Simulation summary

PBEsol predicts that a zinc dopant on an iron site (Zn_Fe) (next to 8 Co and 4 Fe) in Fe₅Co₂Ni₃ (P4/mmm) (with 10% zinc) has a mean density of states in a window of roughly ±0.4 eV centred on E_F of 0.993 states/eV per atom, a spin polarization near E_F of -31.43 %, a total magnetic moment per cell of 32.01 μ_B and a maximum site-projected spin moment of 2.588 μ_B.
LDA predicts that the B19 WIr(100) surface (13.3 Å thick layer) (remark: doubtful: it includes the strain energy of another functional's geometry) has a surface energy of 3.46 J/m².
rVV10 gives Si₅Ge₃ (P1) (remark: doubtful: it includes the strain energy of another functional's geometry) a ΔE_mix vs. Ia-3 Si and Ia-3 Ge of 36.03 meV/atom.
HSE06 predicts that a bismuth dopant on a tellurium site (Bi_Te) (site 3 of 4) in WMoTe₄ (P-3m1) (1-in-24 replacement) (remark: doubtful) has a total magnetic moment per cell of 1 μ_B.
PBEsol predicts that the (101) surface of HfO2 (P42/nmc) (11.7 Å film) has a surface energy of 1.23 J/m².
vdW-DF-C09 predicts that a neutral missing tungsten atom (V_W) (site 1 of 3) in W₃MoSe₈ (Pmm2) (supercell size: 24 atoms, reference: pure elements) (remark: doubtful: it includes the strain energy of another functional's geometry) has a defect formation enthalpy ΔH_f of 4.67 eV.
PBEsol gives the CaCuP(11-20) surface (P6₃/mmc) (8.0 Å thick layer) a CBM depth below vacuum of 2.92 eV.
PBE+D3(BJ) predicts that Li₃Ga₂AlS₃O₃ (P1) has a m_e* of 0.84 m0.